First-principles data

gaseous BMeF2, name: difluoro(methyl)borane / binary-encounter-Bethe (BEB) theory on G0W0 levels//ωB97X-D3(BJ) (remark: not checked against measurements) / total electron-impact ionization cross section at 200 eV 5.78 Å² / total electron-impact ionization cross section at 500 eV 3.67 Å² / total electron-impact ionization cross section at 1000 eV 2.30 Å²
gaseous Ni(CO)3(OH2), name: aquatricarbonylnickel / G0W0@ωB97X-D3(BJ)//ωB97X-D3(BJ) (remark: not checked against measurements) / binding energy of occupied level 7 (counted from the highest, with levels of like energy grouped) 15.7 eV / binding energy of occupied level 8 (counted from the highest, with levels of like energy grouped) 16.1 eV / binding energy of occupied level 9 (counted from the highest, with levels of like energy grouped) 18.7 eV / binding energy of occupied level 10 (counted from the highest, with levels of like energy grouped) 18.9 eV / binding energy of occupied level 11 (counted from the highest, with levels of like energy grouped) 19.9 eV / binding energy of occupied level 12 (counted from the highest, with levels of like energy grouped) 33.4 eV
ZnO (P63mc) with Tl on 1.39% of the Zn sites (5.9×10²⁰ cm⁻³), periodic array of neutral dopants, at the undoped r2SCAN lattice, no spin-orbit coupling / r²SCAN (remark: not checked against measurements; its carriers are neither clearly free nor bound; the conduction band edge is ill-defined) / shift on doping of the lowest level into which the conduction band edge splits (majority spin) -0.337 eV / spectral weight of the lowest level into which the conduction band edge splits (majority spin) 74 % / shift on doping of the second-lowest level into which the conduction band edge splits (majority spin) 0.699 eV / spectral weight of the second-lowest level into which the conduction band edge splits (majority spin) 25 %
non-crystalline In–Ga–Zn oxide with [In]:[Ga]:[Zn] = 1:3:2, Zn atom (with a share of the trapped electrons; neighbours O at 2.03, 2.10 and 2.16 Å; nearest metal Ga at 2.45 Å; 1.16 Å from the defect) at an O vacancy (charge 0; the missing O was bonded to 1 Ga and 3 Zn; nearest metals Zn at 1.2 Å, Ga at 1.4 Å, Zn at 3.0 Å, Zn at 3.2 Å and Ga at 3.2 Å) / r2SCAN ΔSCF (remark: not checked against measurements; a learned potential made the glass; includes a lasting rearrangement of the glass) / core-level Zn 2p binding-energy shift (relative to its element's mean in the defect-free film) 0.26 eV
bilayer of α-In2Se3-type In2Te3 (fourfold side down) in AbBcA BaAcB stacking, stacking notation starts at the bottom, capitals mark anions / rev-vdW-DF2 with spin-orbit coupling (remark: not checked against measurements; rough, as the gap is nearly or fully closed; a layer's own planes slip at some shifts, so it may keep its form only by symmetry) / valence band maximum relative to the vacuum above (at Γ) -5.487 eV / share of the valence band maximum on layer 1 from the bottom 72 % / share of the valence band maximum on layer 2 from the bottom 28 % / conduction band minimum relative to the vacuum above (at Γ) -5.471 eV / share of the conduction band minimum on layer 1 from the bottom 0.00 % / share of the conduction band minimum on layer 2 from the bottom 100 %
4H-SiC(000$\bar{1}$) with every top-layer C atom bearing a single F, etch step (*Si)3CF + F(g) → (*Si)2CF2 + *Si• (F• breaking the C-Si back bond, from the C side), A = 0.98 nm² per surface cell / r2SCAN+rVV10 (remark: a ligand bridges two atoms, which the equation doesn't show; on the hexagonally stacked one of this polytype's two terraces) / length of the new C-F bond in the product 1.35 Å
amorphous oxide of In and Zn in the atomic ratio 1:2, Zn atom (with a share of the trapped electrons; neighbours O at 1.97, 1.97 and 2.22 Å; nearest metal Zn at 2.36 Å; 2.2 Å from the defect) at interstitial H (charge -1; as a hydroxyl; nearest metals Zn at 2.2 Å, Zn at 2.5 Å, Zn at 2.6 Å, In at 2.8 Å and In at 2.9 Å) / HSE06 on r2SCAN geometries (remark: such values missed their lab check; a learned potential made the glass; it may ionize in a larger cell; metals trap two of the electrons, and in HSE06 such forms are almost never as stable as charge +1) / quadrupole coupling C_Q of ⁶⁷Zn 21.9 MHz / field-gradient asymmetry η 0.50
clean Ru(0001), surface Ru atom (bonded to H and 9 Ru; level with the adsorbate-free surface's top heavy atom) beside intact adsorbed Mo(NtBu)2(NMe2)2, areal coverage of 0.63 per square nanometer / r2SCAN+rVV10 (remark: partly dissociated, with a bond stretched by over 18%) / bond length Ru-H 2.05 Å / shortest bond length Ru-Ru 2.57 Å / longest bond length Ru-Ru 2.75 Å
the reaction Al(CH3)3Cl* + ZrCl3* → Al(CH3)2Cl* + Zr(CH3)Cl3* on Al-terminated D023-ZrAl3(110) / RPBE//rev-vdW-DF2 (remark: this method puts whole depositions too far uphill) / reaction energy (each species adsorbed separately) -0.74 eV
missing silicon atom on the C11b MoSi$_{2}$(103) surface terminated by both molybdenum and silicon, unreconstructed surface / RPBE + transition-state theory with r2SCAN vibrations (remark: the same calculation in r2SCAN missed its lab check on pure metals' adatoms; this ideal face wouldn't be stable in equilibrium; may not be converged with the cell's size) / log10 of the surface mass-transport diffusivity δD in cm³/s at 100 °C (across [010], stoichiometric crystal) -48.7 / log10 of the surface mass-transport diffusivity δD in cm³/s at 300 °C (across [010], stoichiometric crystal) -34.8 / log10 of the surface mass-transport diffusivity δD in cm³/s at 400 °C (across [010], stoichiometric crystal) -30.9
rutile TiO2 (space group P42/mnm), Pt on Ti's site, net spin 0 μB at charge 0 and 1 μB at charge -1 / DD-r2SCAN (remark: depends on the cell's size) / transition level above valence band (0/-1) 2.85 eV / transition level below conduction band (0/-1) 0.63 eV
Ir (space group Fm$\bar{3}$m, no. 225), chlorine-oxygen complex with each atom occupying its own iridium vacancy in an off-centre position, 108-site supercell, r = 2.69 Å, lattice-site spacing 2.72 Å, no neighbours of the host in common, Cl with 4 Ir neighbours, O with 3 Ir neighbours / r²SCAN / change in the relaxation volume on pairing -0.4 Å³ / largest displacement of a host atom 0.14 Å / Bader charge of Cl -0.32 e / shortest Cl-Ir distance 2.42 Å / displacement of Cl off the lattice site 1.10 Å / Bader charge of O -0.81 e